DFT results

Calculations on ZrS2Cl2 in C2/m, No. 12 with r2SCAN+rVV10 yield a Cl quadrupolar coupling magnitude of 14.1 MHz and a position of the highest-frequency peak in the chlorine NQR spectrum of 8.09 MHz.
With HSE06 hybrid DFT, we obtain for (O2)AuF6 in P-1 a maximum absolute site-projected moment within O spheres of 0.28 Bohr magnetons.
Calculations on Pd4AgTe8 in F-43m, No. 216 with r2SCAN+rVV10 yield a reflectance (λ = 450 nm) of 51 %, a reflectance (λ = 550 nm) of 53 %, a reflectance (λ = 633 nm) of 49 % and a reflectance (λ = 650 nm) of 50 %.
Calculations on Al2Ga4O9 in P-3c1, No. 165 with r2SCAN meta-GGA yield an average volume per atom of 9.3 Å³ per atom.
Calculations on LaSb3 in C2/m, No. 12 with r2SCAN+rVV10 yield a formation enthalpy of -0.72 eV/atom.
With r2SCAN meta-GGA, we obtain for Ga2MoTa3C2 in P3m1, No. 156 a wavelength of the dip in R(λ) of 570 nm and a minimum reflectance of the dip of 45 %.
With r2SCAN meta-GGA, we obtain for Sr3Pd2Sn3 in Cmcm an abs. cross section per particle volume (small sphere in water, 400–700 nm) of 25 μm²/μm³ and an abs. cross section per particle volume (small sphere in water, 700–1350 nm) of 8.4 μm²/μm³.
With r2SCAN meta-GGA, we obtain for BaCuAmO5B in P4bm, No. 100 an average volume per atom of 12.6 Å³ per atom.